First-principles data

According to rev-vdW-DF2, Ni adsorbed on free-standing monolayer 1T-SnS$_{2}$ (remark: not checked against measurements) has a binding energy of the free neutral atom to the sheet (positive if bound) of 4.67 eV.
According to rev-vdW-DF2, the bond scission of adsorbed MoBr$_{4}$ that gives MoBr$_{3}$* and Br* on molybdenum (321) (remark: this method puts whole depositions too far uphill) has a reaction energy (each species adsorbed separately) of -0.30 eV.
At the ωB97M-V//PBE0-D3(BJ) level, the gas-phase reaction WBr2 → WBr + Br (remark: a ground state's spin is unsure) shows a bond dissociation enthalpy at 298 K of 368.1 kJ/mol, a Gibbs energy of reaction at 298 K and 1 bar of 335 kJ/mol, a Gibbs energy of reaction at 500 K and 1 bar of 311 kJ/mol and a Gibbs energy of reaction at 700 K and 1 bar of 287 kJ/mol.
At the rev-vdW-DF2 level, SiH2OCH(CH2N(CH3)2)(CH3) adsorbed on Cu(111) (remark: this method missed its lab check) shows a formation energy (against CH4(g), NH3(g), H2O(g), SiH4(g) and H2(g)) of 2.72 eV.
According to DFT-r2SCAN, a Zn atom (neighbours O at 1.95, 1.97, 1.99 and 2.10 Å; nearest metal Zn at 3.11 Å; 4.13 Å from the defect) at interstitial H (charge 0; as H on metal; nearest metals Zn at 1.8 Å, Ga at 2.4 Å, Ga at 2.6 Å, Ga at 3.1 Å and Ga at 3.3 Å) in amorphous indium gallium zinc oxide with an atomic ratio of In:Ga:Zn = 1:3:2 (remark: a learned potential made the glass; the isotropic part lacks core polarization; this form is never the stable one in HSE06) has an isotropic ⁶⁷Zn hyperfine coupling of -0.3 MHz, a principal ⁶⁷Zn hyperfine value (smallest in size) of -0.5 MHz, a principal ⁶⁷Zn hyperfine value (middle in size) of 1.4 MHz and a principal ⁶⁷Zn hyperfine value (largest in size) of -1.7 MHz.
At the DD-PBE0 on HSE06 geometries level, H$_{i}$–H$_{i}$ in baddeleyite-type hafnium oxide (charge +1, spin 1/2, about C1 symmetry, nucleus: Hf with 7 O at 2.05 to 2.26 Å, 5.64 Å from the atom with the most spin) (remark: hardly checked against measurements for such a metal; this charge is never the stable one; the orbital term is left out, and may be large; the isotropic part lacks core polarization) shows an isotropic ¹⁷⁷Hf hyperfine coupling a of 15.9 MHz and an axial ¹⁷⁷Hf hyperfine coupling b (A∥ = a + 2b) of -0.40 MHz.
At the ωB97X-D3(BJ) level, the transition state of the gas-phase ligand metathesis of SiHCl$_{3}$ with SiH$_{2}$Cl$_{2}$ yielding SiCl$_{4}$ and SiH$_{3}$Cl (singlet path) shows a magnitude of the imaginary frequency of 242 cm-1, a Si-Si distance (additional bond between the two reactants) of 2.97 Å, a Si-Si Mayer bond order (additional bond between the two reactants) of 0.14 and a total Hirshfeld charge on the first reactant's atoms of -0.10 e.
At the r2SCAN+rVV10 level, the band of the Si-O stretch of OH bonded to Si (mixed with the motion of the slab's own bonds; the higher in wavenumber of 2 such; one mode per cell) at the reacting site after the step O-H* + SiMe2(NMe2)2 → O-SiMe2(NMe2)* + HNMe2 on alpha-cristobalite SiO$_{2}$ (101) surface carrying 4.9 × 10¹⁴ single silanols/cm² (1.6 nm² cell) (remark: the product may have lower forms) shows a mean length of the stretching bonds of 1.616 Å, a Cartesian force constant between the bond's two atoms (along the bond) of 26.7 eV/Å² and a share of the named motion in the band of 72 %.
At the ωB97M-V//ωB97X-D3(BJ) level, the gas-phase DEA pathway from Zr(NH$_{2}$)$_{3}$ to the fragment anion NH$_{2}$⁻ and its neutral counterpart Zr(NH$_{2}$)$_{2}$ (remark: not checked against measurements; a ground state's spin is unsure; spin-contaminated) shows a thermochemical threshold energy at 0 K of 3.81 eV.
At the ωB97M-V without VV10//ωB97X-D3(BJ) level, gaseous BHF2 (name: difluoroborane) shows a dipole moment of 0.92 D.
At the optB88-vdW//r2SCAN+rVV10 level, the reaction Si(nPr)Cl3 → SiC3H7Cl* + Cl* + Cl* (in which further bonds part too; Si(nPr)Cl3 = trichloro(propyl)silane) on W(110) (clean surface) (1.13 nm² cell) (remark: not checked against measurements; other bonds change too) shows a reaction energy (from the separated reactants to the adsorbed products, with the surface annealed) of -3.46 eV.
According to optB88-vdW//r2SCAN+rVV10, the reaction [C2H5O]* + Ru(tmm)(CO)3 → [C2H5O]Ru(tmm)(CO)2* + CO (Ru(tmm)(CO)3 = tricarbonyl(trimethylenemethane)ruthenium) at a full inhibitor layer of ethanol (bound by EtOH → C2H5O* + ½ H2; 6.7 per nm²), less one molecule per cell, on clean TiN (100) facet (1.78 nm² cell) (remark: not checked against measurements; from a constrained structure, not a true saddle) has a transition-state energy (relative to the separated reactants) of 3.15 eV and an activation barrier (from the adsorbed state) of 3.90 eV.